DFT results

compound  case  theory  remark  reaction energy (electronic) [eV]  reaction free energy at 200 °C with each gas at 1 bar [eV]  reaction free energy at 300 °C with each gas at 1 bar [eV]  reaction free energy at 400 °C with each gas at 1 bar [eV]
reaction Co(CH2CHCH2)(CO)3(g) + 2 SiH4(g) → CoSi2(s) + 3/4 CH3CHCH2(g) + 3/8 C2H4(g) + 3 CO(g) + 7/2 H2(g)  -  r2SCAN+rVV10//rev-vdW-DF2  this method missed its lab check, putting depositions too far uphill  0.52  -2.49  -3.07  -3.65
the reaction RhF6(g) + 7 AlI3(g) → RhAl(s) + 6 AlFI2(g) + 9/2 I2(g)  -  RPBE//rev-vdW-DF2  this method missed its lab check, putting depositions too far uphill  -8.13  -9.93  -10.29  -10.64
reaction Ti(CH3CH(CH3)O)4(g) + Al(C2H5)3(g) → TiAl(s) + 2 CH3CH2CH3(g) + 2 CH3CHCH2(g) + C2H4(g) + 4 CO(g) + 11/2 H2(g)  -  RPBE//rev-vdW-DF2  this method missed its lab check, putting depositions too far uphill  10.05  0.14  -1.59  -3.32
reaction Ru(acac)3(g) + 15/2 H2(g) → Ru(s) + 6 CO(g) + 9 CH4(g)  acac: acetylacetonate  RPBE//rev-vdW-DF2  this method missed its lab check, putting depositions too far uphill  -3.66  -8.69  -9.81  -10.88
the reaction CoCp(CO)2(g) + 2 AlH(CH3)2(g) → CoAl(s) + AlCp(g) + 1/2 C2H4(g) + 2 CO(g) + 3 CH4(g)  -  optB88-vdW//rev-vdW-DF2  this method missed its lab check, putting depositions too far uphill  -1.00  -2.57  -2.92  -3.24
net deposition reaction TiI4 (g) + 6 SiH2I2 (g) -> TiSi2 (s) + 4 SiI4 (g) + 6 H2 (g)  -  optB88-vdW//rev-vdW-DF2  this method missed its lab check, putting depositions too far uphill  0.30  -0.70  -0.87  -1.05
the reaction Ru(tmm)(CO)3(g) + 4 SiH2I2(g) → RuSi(s) + SiI4(g) + 2 C2H4(g) + 2 SiI2(g) + 3 CO(g) + 3 H2(g)  tmm: trimethylenemethane  RPBE//rev-vdW-DF2  this method missed its lab check, putting depositions too far uphill  3.52  -0.65  -1.46  -2.27
reaction TiCpCl3(g) + 12 Al(CH3)2Cl(g) + 5 H2(g) → Al3Ti(s) + 6 Al(CH3)Cl2(g) + 3 AlCl(g) + 23 CH3(g)  -  RPBE//rev-vdW-DF2  this method missed its lab check, putting depositions too far uphill  40.37  29.41  27.42  25.46
reaction 3 Ni(acac)2(g) + AlCl3(g) + 9/2 H2(g) → Ni3Al(s) + 6 CH3CCC(CH3)O(g) + 3 HCl(g) + 6 H2O(g)  acac: acetylacetonate  optB88-vdW//rev-vdW-DF2  this method missed its lab check, putting depositions too far uphill  13.20  6.33  4.91  3.51
reaction Ir(EtCp)(cod)(g) + AlCl3(g) + 6 H2(g) → IrAl(s) + 15/2 C2H4(g) + 3 HCl(g)  cod: 1,5-cyclooctadiene  r2SCAN+rVV10//rev-vdW-DF2  this method missed its lab check, putting depositions too far uphill  3.43  0.80  0.18  -0.42
the reaction MoHCp(CO)3(g) + 5 H2O(g) → Mo(s) + 8 CO(g) + 8 H2(g)  -  RPBE//rev-vdW-DF2  this method missed its lab check, putting depositions too far uphill  9.56  1.36  0.02  -1.33
reaction Ir(MeCp)(chd)(g) + 63/2 H2O2(g) → Ir(s) + 12 CO2(g) + 39 H2O(g)  chd: 1,3-cyclohexadiene  rev-vdW-DF2  this method missed its lab check, putting depositions too far uphill  -98.15  -110.78  -113.28  -115.71